Crystal, Symmetry, System, Functional, Remark, Result
amorphous ternary oxide containing indium and zinc in a mole ratio of 5 to 1, -, "In atom (with a share of the trapped electrons; neighbours O at 2.12, 2.15 and 2.18 Å; nearest metal Zn at 2.76 Å; 1.23 Å from the defect) at an O vacancy (charge 0; the missing O was bonded to 2 In and 1 Zn; nearest metals In at 1.2 Å, In at 2.1 Å, Zn at 2.2 Å, Zn at 3.1 Å and In at 3.4 Å)", r2SCAN ΔSCF, not checked against measurements; a learned potential made the glass, "E_B(In 3d) − ⟨E_B(In 3d, defect-free film)⟩ -0.02 eV"
α-Al2O3, R-3c, "Hf on Al's site next to a vacancy of Al, charge -3, spin 1/2, about C1 symmetry, nucleus: Al with 6 O at 1.86 to 1.95 Å, part of the defect, 3.58 Å from the atom with the most spin", PBEsol on HSE06 geometries, "the sign means little, as η is near 1", ²⁷Al quadrupolar coupling constant 4.96 MHz
Mg/Sn co-doped rocksalt AlN with 16.7% Mg and 16.7% Sn on the cation sites, -, "zero pressure, one Al32Mg8Sn8N48 SQS", r2SCAN+rVV10, -, cell volume normalised by the number of cation sites 18.36 Å^3
I abstraction from adsorbed SiI3N(C(CH3)(NCH(CH3)2))(CH(CH3)2) to give adsorbed SiI2N(C(CH3)(NCH(CH3)2))(CH(CH3)2) and adsorbed I on the Ni/Si-terminated NiSi(010) surface (axes b < a < c), -, -, harmonic transition-state theory on r2SCAN+rVV10//rev-vdW-DF2, the same calculation in rev-vdW-DF2 missed its lab check on barriers; the surface itself rearranges, base-10 logarithm of the per-site reverse rate constant in s⁻¹ at 300 °C and unit coverages -11.5; log10 of the reaction probability per incident gas molecule at 300 °C -0.2